First-principles data

GGA-PBEsol predicts that a F monomer on W(211) has a distance to the nearest W atom (at the easiest hop's saddle) of 1.90 Å, a height above the clean surface's outermost atom (at the easiest hop's saddle) of 1.96 Å, a Bader charge (at the easiest hop's saddle) of -0.65 e and a magnitude of its Hirshfeld spin moment (at the easiest hop's saddle) of 0.00 μB.
r2SCAN+rVV10 gives a single Nb adatom on unpassivated W-terminated WC(0001) a distance to the nearest W atom (at the easiest hop's saddle) of 2.53 Å, a height above the clean surface's outermost atom (at the easiest hop's saddle) of 2.03 Å, a Bader charge (at the easiest hop's saddle) of 0.33 e and a magnitude of its Hirshfeld spin moment (at the easiest hop's saddle) of 0.84 μB.
GGA-PBEsol predicts that an isolated Co adatom on Cu(100) with 25% W in the top layer (remark: a lower site may have been missed; the added element's arrangement is assumed) has a distance to the nearest W atom (at the easiest hop's saddle) of 2.11 Å, a height above the clean surface's outermost atom (at the easiest hop's saddle) of 1.55 Å, a Bader charge (at the easiest hop's saddle) of -0.07 e and a magnitude of its Hirshfeld spin moment (at the easiest hop's saddle) of 0.92 μB.